At the r2SCAN, from the optical spectrum level, Mg2RhGe (P63/mmc) shows a Drude plasma energy ħω_p of 5.14 eV.
At the r2SCAN, from the optical spectrum level, Ca₂Cu₇ (R3̄m) shows a Drude plasma energy ħω_p of 4.68 eV.
According to r2SCAN, from the optical spectrum, Heusler Co₂HfSn has a Drude plasma energy ħω_p of 3.26 eV.
According to r2SCAN, from the optical spectrum, Sb₃SiZr₂ (P4̄m2) has a Drude plasma energy ħω_p of 3.41 eV.
At the PBEsol, from the optical spectrum level, MoSc₂ (I4/mmm) (wavelength: 633, thickness: 10) shows a Drude plasma energy ħω_p of 4.56 eV.
At the r2SCAN, from the optical spectrum level, Cu₃H₂Sn₃Zr₃ (P6̄2m) shows a Drude plasma energy ħω_p of 2.98 eV.
According to r2SCAN, from the optical spectrum, Ga₉Ir₃Sr₂ (C2/c) has a Drude plasma energy ħω_p of 3.17 eV.
At the r2SCAN, from the optical spectrum level, HfMoSi (Pnma) shows a Drude plasma energy ħω_p of 3.13 eV.
At the r2SCAN, from the optical spectrum level, In₄Mg₅Pd₂ (Pbam) shows a Drude plasma energy ħω_p of 5.29 eV.
According to r2SCAN, from the optical spectrum, Ho₂Pt₅Si₂ (P4/mmm) has a Drude plasma energy ħω_p of 2.92 eV.
According to r2SCAN, from the optical spectrum, GeHf₃ (P4₂/n) has a Drude plasma energy ħω_p of 1.79 eV.
According to r2SCAN+rVV10, from the optical spectrum, CHf₂Se (P6₃/mmc) (wavelength: 633, thickness: 10) has a Drude plasma energy ħω_p of 3.26 eV.